DFT results

formula, space group, case, theory, result
Cu, No. 225, "I atom adsorption on the (100) surface, unreconstructed vicinal (9 -1 1) surface, steps along [011], terrace width 11.4 Å, one I per 7.6 Å of step length, I at a step site, bound to 2 step-edge and 2 terrace Cu atoms", DFT-PBEsol, "Δz above the unrelaxed step-edge atoms 1.95 angstrom; signed horizontal distance from the ideal, unrelaxed step edge (downhill positive) -1.19 angstrom; shortest iodine-copper distance 2.64 angstrom"
NiAl, Pm-3m, "adsorbed atomic N on the (110) surface, unreconstructed, with the step along [1-11], on the vicinal (5 4 -1) surface with terraces 10.5 Å wide, one N per 9.9 Å of step, with N at the step, bonded to 1 Ni of the step's edge, 1 Al of the step's edge and 1 Al of the terrace", DFT-PBEsol, "Δz above the unrelaxed step-edge atoms 0.87 angstrom; signed horizontal distance from the ideal, unrelaxed step edge (downhill positive) -0.78 angstrom; shortest nitrogen-nickel distance 1.81 angstrom"
Ir, No. 225, "O atom adsorption on the (111) surface, unreconstructed (332) vicinal face with 12.5 Å terraces, close-packed B ledges (triangular microfacets) decorated with one oxygen atom per 8.1 Å, each attached to 2 Ir of the ledge's top edge", DFT-PBEsol, "Δz above the unrelaxed step-edge atoms 1.06 angstrom; signed horizontal distance from the ideal, unrelaxed step edge (downhill positive) 0.55 angstrom; shortest oxygen-iridium distance 1.91 angstrom"
Co, No. 225, "foreign Ag atom on the (111) crystal face, surface: vicinal (332) (unreconstructed), step: B (close-packed, triangular microfacet), terrace width: 11.3 Å, line density: 1 Ag/7.3 Å of step, site: substitutional Ag_Co in the step edge", DFT-PBEsol, "Δz above the unrelaxed step-edge atoms 0.27 angstrom; signed horizontal distance from the ideal, unrelaxed step edge (downhill positive) 0.19 angstrom; shortest silver-cobalt distance 2.56 angstrom"